First-principles data

According to HSE06, the Va<sub>O</sub>-Ga<sub>Al</sub> associate in θ-aluminum oxide (lowest-energy configuration for each charge state) (remark: its two charges lie on unlike sites or axes; not checked against measurements) has a (2-/-) charge transition level above the VBM of 6.41 eV, a pressure derivative of the (-1/-2) level position above the valence-band maximum of 43 meV/GPa and a linear pressure coefficient of E<sub>CBM</sub> − ε(-1/-2) of 2 meV/GPa.